HSE06 on r²SCAN geometries gives an O atom (neighbours Ga at 1.81 Å (which has 4 O), Zn at 1.95 Å (4 O), In at 2.06 Å (4 O); 2.67 Å from the defect) at an O vacancy (charge +1; the missing O was bonded to 2 In and 1 Zn; nearest metals In at 1.9 Å, In at 1.9 Å, Zn at 2.9 Å, Zn at 3.4 Å and Ga at 3.6 Å) in non-crystalline InGaZnO₄ (remark: a learned potential made the glass; this form is never the stable one in HSE06) a s-channel spin population in the atom's projector augmented-wave sphere of 0.005 electrons and a p-orbital spin population in the atom's PAW sphere of 0.064 electrons.